First-principles data

CoMn2Ni (space group P4/mmm), on the lattice of CoPt2Ni by PBEsol+DMFT → calculated electronic band gap 0.0 eV
orthorhombic CuRu4Ta3 (space group #47), under uniaxial strain of +1.5% in the [001] direction by r²SCAN → atomic volume 15 Å3/atom
CaMg2CdO4 (space group Cmmm), +3% biaxial strain in the (001) plane, other dimensions held by r²SCAN+D3(BJ)-ATM → ΔE vs. the undeformed cell 21.20 meV atom⁻¹, half-trace of the in-plane stress tensor (compression negative) 9.167 GPa
cubic SrBa3O4 (space group #221) by GGA-PBEsol → atomic volume 20 Å3/atom
ScSnTe (space group P4/nmm) by r²SCAN → wavenumber of the lowest-lying optical phonon at the Brillouin zone centre (negative if imaginary) 38.10 cm⁻¹
tetragonal GaZn2SrSi (space group #107), under uniaxial strain of +1.6% in the [100] direction by MS0 → average DOS within approximately ±0.2 eV of the Fermi level 0.242 states/eV per atom, ΔE vs. the undeformed cell 0.858 meV atom⁻¹, uniaxial stress (tension positive) 1.471 GPa
PdPt2In3 (space group P-3m1) by r²SCAN → ρ 13.15 g cm⁻³, mean nearest-neighbour distance 2.797 angstrom, average distance d_avg from Pd to the 8 nearest atoms 2.864 angstrom, average distance d_avg from Pt to the 8 nearest atoms 2.839 angstrom
monoclinic Bi3SbS3Te3 (space group #6), under uniaxial strain of -0.8% in the [010] direction by r²SCAN+D3(BJ) → atomic volume 30 Å3/atom
Ti4PdHg (space group P4/mmm), on the lattice of Zr4PdHg by SevenNet-l3i5 (machine-learned potential) → wavenumber of the lowest-lying optical phonon at the Brillouin zone centre (negative if imaginary) 38.20 cm⁻¹
rhombohedral Ge4STe3 (space group #166) by r²SCAN → atomic volume 25 Å3/atom
hexagonal MgCa5 (space group #187) by MS1 → formation energy from the elements 0.0 eV/atom
tetragonal Au2TaZr5 (space group #115) by HSE (remark: without LO-TO splitting) → maximum zone-center phonon frequency (no LO-TO splitting) 265 cm⁻¹
rhombohedral Cu3Hg2S5 (space group #160) by r²SCAN (remark: without LO-TO splitting) → maximum zone-center phonon frequency (no LO-TO splitting) 319 cm⁻¹
trigonal Lu2La4O9 (space group #156) by r²SCAN (remark: without LO-TO splitting) → maximum zone-center phonon frequency (no LO-TO splitting) 573 cm⁻¹
monoclinic In2Te2BrI (space group #8) by r²SCAN+D4 → atomic volume 38 Å3/atom
monoclinic Zr3S5Se (space group #8) by PET-MAD-S 1.6+D3(BJ) (machine-learned potential) → atomic volume 23 Å3/atom
orthorhombic Al3PtRu2 (space group #65), pressurized to 3 GPa by SCAN → average DOS within approximately ±0.2 eV of the Fermi level 0.243 states/eV per atom
cubic HfZn6O8 (space group #225) by r²SCAN (remark: without LO-TO splitting) → maximum zone-center phonon frequency (no LO-TO splitting) 654 cm⁻¹
cubic InPd (space group #221) by HSE → average DOS within approximately ±0.4 eV of the Fermi level 0.263 states/eV per atom
tetragonal Sc4In2YLaTe4 (space group #107) by PET-OMAD-S (machine-learned potential) → formation energy from the elements -0.7 eV/atom
orthorhombic CdMgBaGe2 (space group #22) by HSE → average DOS within approximately ±0.4 eV of the Fermi level 0.253 states/eV per atom, highest Gamma-point phonon wavenumber of the calculated cell 242.3 cm⁻¹, formation energy referenced to the I4/mmm phases of BaMg2Ge2 and BaCd2Ge2 -10.74 meV atom⁻¹
L10 manganese aluminum, under uniaxial strain of +1% in the [100] direction by HSE (remark: doubtful) → wavenumber of the lowest-lying optical phonon at the Brillouin zone centre (negative if imaginary) 249.9 cm⁻¹
orthorhombic copper(I) dicyanamide (space group #63) by HISS → calculated electronic band gap 4.4 eV
rhombohedral PtPdBr6 (space group #148) by PET-MAD-S 1.6 (machine-learned potential) → atomic volume 26 Å3/atom